{"compound": "a C dangling bond (backed by three C, a C on a Si site of the top layer) near the interface of SiO2 on the polar faces of 4H-SiC (model 4)", "system": "0.9 Å into the 4H-SiC from interface 1, the Si face, (0001), of 4H-SiC against SiO2, total charge +1, reaction: C-H → bare C + H in a nearby bond", "method": "HISS", "remark": "one path at one site in one model; the bonds that change differ from those named; the same calculation in HSE06 missed its lab check", "energy of the final state relative to the neutral passivated site alone and a hole at the valence edge of 4H-SiC [eV]": 1.71}
{"compound": "•Si≡C3 defect near the Al2O3/4H-SiC(0001) interface", "system": "0.8 Å into the 4H-SiC from interface 1, the Si face, (0001), of 4H-SiC against Al2O3, total charge +1, reaction: Si-H → bare Si + H in a nearby bond", "method": "HSE06 hybrid DFT", "remark": "one path at one site in one model; the end is hardly a minimum; this method missed its lab check", "energy of the final state relative to the neutral passivated site alone and a hole at the valence edge of 4H-SiC [eV]": 2.29}